Calculated properties

Q: What does r2SCAN give for VCuSe2 (P63mc)?
A: The V/N is 17.4 Å3/atom.

Task: estimate the r2SCAN result for RbGeAs (P3m1) (at the lattice parameters of KGeAs).
Answer: calculated band-gap energy 0.38 eV